First-principles data

The etch step (*Si)SiH2(OH) + HCl(g) → *SiH + SiH2Cl(OH)(g) (HCl breaking the last Si-Si back bond) on H-covered Si(111) with one adatom bound to each topmost Si (1.15 nm² surface cell) was studied in HSE06-D3(BJ)//r2SCAN+rVV10 (remark: r2SCAN+rVV10 missed its lab check on barriers), where its reaction barrier measured from the adsorbed initial state equals 1.51 eV, its relative TS energy (separated reactants = 0) equals 1.16 eV and its activation energy of the reverse reaction starting from the adsorbed products equals 2.08 eV.

a shorted capacitor of polar (Pca21) Hf0.5Zr0.5O2 (001) between W(110) electrodes (8 cation planes thick, ordered alloy, bcc W strained to fit the film, abrupt single-domain model, polarization counted from cubic fluorite, with 1/2 O removed and 1/2 F added for each outermost cation at its top interface, polarized toward the top interface) was studied in PBEsol with a finer k-mesh on r2SCAN+rVV10 geometries (remark: the same calculation in HSE06 missed its lab check), where its electron Schottky barrier height with polarization pointing away from the interface equals 1.40 eV, its n-type Schottky barrier with polarisation pointing towards the interface equals 1.47 eV, its hole barrier Φh at the interface with negative bound polarization charge equals 2.65 eV and its EF − EV at the interface that the polarisation points towards equals 2.58 eV.

Within HSE06-D3(BJ)//r2SCAN+rVV10, the reaction F* + HfCl4 → Cl* + HfFCl3 on amorphous Al2O3 with 7.2 F per nm² (1.11 nm² cell) (remark: not checked against measurements; one patch of a glass that a learned potential made; other bonds change too; the slab has a lower form) is found to have an energy change of reaction from isolated reactants to adsorbed products of -1.66 eV, a reaction energy including product desorption, relative to the separated reactants of -0.03 eV and a desorption energy of the gaseous by-product of 1.64 eV.

the reaction Ru(cyclo[C(C(CH3)2)CHCHC(CH3)CHCH])(tmm)* → Ru(tmm)* + cyclo[C(C(CH3)2)CHCHC(CH3)CHCH]* on Ru(0001) (tmm: trimethylenemethane) was studied in RPBE//rev-vdW-DF2 (remark: this method puts whole depositions too far uphill), where its ΔE of reaction with adsorbates at infinite separation equals -0.25 eV.

dissociative ionization of gaseous ClNO into NCl + O⁺ + 2 e⁻ by electron impact was studied in r2SCAN-D4//ωB97X-D3(BJ) (remark: not checked against measurements), where its thermodynamic energy threshold E_thr at 0 K equals 19.04 eV.

Within r2SCAN+rVV10, one He atom in non-crystalline Ta2O5 (static geometry at the minimum-energy site of one simulation cell, centre 2.55 Å from the closest atom of the guest-free glass, closest contact He···O = 2.59 Å) (remark: a learned potential made the glass) is found to have a Bader charge on He of -0.02 e, a maximum displacement d_max of any glass atom of 0.06 Å and a strain energy of the glass network of 0.01 eV.

Within LAK on r2SCAN geometries, an O atom (bonded to 2 Ga and 2 Zn; 3.42 Å from the defect) at an O vacancy holding two H (charge +2; as one H on metal and a hydroxyl; the missing O was bonded to 2 Ga and 1 Zn; nearest metals Ga at 2.0 Å, Zn at 2.1 Å, Ga at 2.5 Å, Ga at 3.1 Å and In at 3.4 Å) in amorphous InGaZnO4 (a-InGaZnO4) (remark: such values missed their lab check; a learned potential made the glass) is found to have a ¹⁷O quadrupolar coupling constant C_Q of 3.22 MHz.

the reaction HiPr-amd* → iPr-amd* + H* on Cu(111) (HiPr-amd: N,N'-diisopropylacetamidine, iPr-amd: N,N'-diisopropylacetamidinate) was studied in RPBE//rev-vdW-DF2 (remark: not checked against measurements), where its ΔE of reaction with adsorbates at infinite separation equals 0.55 eV.

CsCl-type RuAl(110) + 1 adsorbed N atom per cell (101 Å² surface supercell) was studied in r2SCAN (remark: not checked against measurements), where its fraction of reflected electrons with conserved in-plane wavevector equals 0.71 and its electron interband reflection coefficient equals 0.35.

An In atom (neighbours O at 2.08, 2.11, 2.13, 2.20 and 2.34 Å; H at 2.01 Å; nearest metal Zn at 3.12 Å; 2.01 Å from the defect) at an O vacancy holding two H (charge +1; as two H on metals; the missing O was bonded to 2 In, 1 Ga and 1 Zn; nearest metals In at 2.1 Å, In at 2.1 Å, Ga at 2.3 Å, Zn at 2.8 Å and Ga at 3.3 Å) in amorphous oxide with a metal composition of In:Ga:Zn = 3:1:2 was studied in LAK on r2SCAN geometries (remark: a learned potential made the glass; the isotropic part lacks core polarization; this form is never the stable one in HSE06), where its isotropic ¹¹⁵In HFCC equals -60.8 MHz, its ¹¹⁵In A-tensor principal value (smallest by absolute value) equals -58.6 MHz, its ¹¹⁵In A-tensor principal value (middle by absolute value) equals -61.1 MHz and its largest-magnitude eigenvalue of the In-115 hyperfine matrix equals -62.7 MHz.

Within r2SCAN, an O atom (bonded to 2 In and 1 Ga; 2.83 Å from the defect) at an O vacancy (charge 0; the missing O was bonded to 3 Ga; nearest metals Ga at 1.5 Å, Ga at 1.6 Å, Ga at 2.2 Å, Ga at 3.5 Å and Ga at 3.9 Å) in amorphous indium-gallium oxide (1:5 In:Ga) (remark: not checked against measurements; a learned potential made the glass; with the core hole its sign may differ) is found to have an initial-state O 1s core-level binding energy shift relative to the O average in the defect-free film of 0.13 eV and an initial-state O 1s core-level shift (CLS) from the same atom's binding energy in the pristine structure of 0.26 eV.

Within scalar-relativistic Hartree-Fock, the Si + Rh system (two neutral atoms in free space) (head-on approach along the lowest potential curve found, at the stated c.m. energy) (remark: not checked against measurements) is found to have a closest-approach distance at 1000 eV of 0.528 Å and a closest-approach distance at 3000 eV of 0.3584 Å.